Computed values

HfVS4, two-dimensional (2D) nanosheet, uniaxially strained in-plane by -1.6%, normal to a shortest lattice vector; hybrid DFT (HSE06) (remark: doubtful: this k-mesh is coarse for a metal); work function: 6.07 eV
VNI, two-dimensional (2D) nanosheet, constrained to the TaNI lattice; PW91; work function: 5.69 eV
MoReS4, two-dimensional (2D) nanosheet, biaxial strain ε∥ = +1%; DFT (LDA); work function: 4.70 eV
SnSeTe, two-dimensional (2D) nanosheet; DFT (PBEsol) (remark: doubtful); work function: 5.41 eV
TiZrPTe2, two-dimensional (2D) nanosheet; DFT (PBEsol); work function: 5.03 eV
VTe2, sheet; DFT (LDA); work function: 4.87 eV
YZrCl2, two-dimensional (2D) nanosheet, biaxial strain ε∥ = +2.4%; DFT (PBE) (remark: doubtful); work function: 4.82 eV
CoWS2Br2, two-dimensional (2D) nanosheet; revPBE (remark: doubtful); work function: 4.77 eV
Hf3TaS3Se5, two-dimensional (2D) nanosheet, biaxial strain ε∥ = +2%; DFT (r2SCAN); work function: 5.04 eV
HfPtS2Te2, two-dimensional (2D) nanosheet, uniaxially strained in-plane by +2%, normal to a shortest lattice vector; DFT (PBEsol) (remark: doubtful); work function: 4.51 eV
ordered ZrSe1.5Te0.5, two-dimensional (2D) nanosheet; PBE+D3(BJ) (remark: doubtful); work function: 5.02 eV
SrHfTe6, two-dimensional (2D) nanosheet, biaxial strain ε∥ = +1%; BLYP (remark: doubtful); work function: 5.33 eV